Computed values

| Crystal | Case | Theory | Remark | Result |
|---|---|---|---|---|
| CHCHCCH(ads) on Mo(110) | - | rev-vdW-DF2 | - | Bader net charge Q_ads -1.72 e; work function shift on adsorption at 1 adsorbate per 1.12 nm² -0.34 eV; upper end of the adsorbate's harmonic vibrational spectrum 3010 cm-1 |
| RhCl on the (111) surface of rhodium precovered with 6.0 nitrogen atoms per nm² | surface cell area 1.01 nm² | rev-vdW-DF2 | the layer has a lower arrangement that the search missed | Bader net charge Q_ads 0.24 e; work-function difference between the surface with and without the adsorbate -0.34 eV; upper end of the adsorbate's harmonic vibrational spectrum 215 cm-1 |